DFT results

With ωB97M-V/SMD//B3LYP-D4 with no outer waters, we obtain for the aqueous [Bi(CH3N5)(OH)(H2O)5]²⁺ ion (distorted pentagonal bipyramidal, singlet, ligand bound by 1 ring N, protonated at ring N; ligand, in any protonation state: 5-aminotetrazolate) a net atomic charge of bismuth from intrinsic atomic orbitals of 1.76 e, an intrinsic atomic orbital charge on the 5-aminotetrazolate ligand of 0.22 e, an IAO charge on the hydroxide ligand of -0.52 e, a mean q_IAO per H₂O ligand of 0.11 e and a net atomic charge of the most positive H from IAO population analysis of 0.433 e.
Calculations on [Bi(C2H6O7P2)(H2O)6]⁺ in aqueous solution (dodecahedral, singlet, ligand bound by 2 phosphoryl O, protonated at alcohol O and phosphoryl O ×2; ligand, in any protonation state: 1-hydroxyethane-1,1-diphosphonate) with ωB97M-V/SMD//B3LYP-D4 with no outer waters yield a net atomic charge of bismuth from intrinsic atomic orbitals of 1.81 e, an intrinsic atomic orbital charge on the 1-hydroxyethane-1,1-diphosphonate ligand of -1.38 e, a mean q_IAO per H₂O ligand of 0.10 e and a net atomic charge of the most positive H from IAO population analysis of 0.437 e.
Calculations on [Bi(SO4)(H2O)6]⁺ in aqueous solution (capped trigonal prismatic, singlet, ligand bound by 1 sulfuryl O; ligand, in any protonation state: sulfate) with ωB97M-V/SMD//B3LYP-D4 with no outer waters yield a net atomic charge of bismuth from intrinsic atomic orbitals of 1.85 e, an intrinsic atomic orbital (IAO) charge of the SO4 ligand of -1.54 e, a mean q_IAO per H₂O ligand of 0.12 e and a net atomic charge of the most positive H from IAO population analysis of 0.435 e.
With ωB97M-V/SMD//B3LYP-D4 with no outer waters, we obtain for [BiF(OH)(H2O)3]⁺ in aqueous solution (distorted square pyramidal, singlet) a net atomic charge of bismuth from intrinsic atomic orbitals of 1.84 e, an IAO charge q(F) of the ligand atom of -0.70 e, a mean q_IAO per H₂O ligand of 0.13 e, an IAO charge on the hydroxide ligand of -0.54 e and a net atomic charge of the most positive H from IAO population analysis of 0.437 e.